Experimentally, HgS (P3221) has a band gap of 2.0 eV (hexagonal, 300 K).
Q: What does r2SCAN+D3(BJ) give for α-HgS (remark: doubtful: two programs disagree under rev-vdW-DF2)?
A: The computed band gap is 1.69 eV.

Task: estimate the HSE06 result for HAlTeO5 [C2/c].
Answer: formation energy per atom -1.54 eV per atom